1. monoclinic HfO2 in P21/c, N_O, Wyckoff 4e, neighbour shell 3 × Hf + 1 × O, d_avg = 2.19 Å: DD-RSH-CAM d_min(N–Hf), q = -1 1.99 angstrom, off-centre displacement of the N atom at charge -1 0.02 angstrom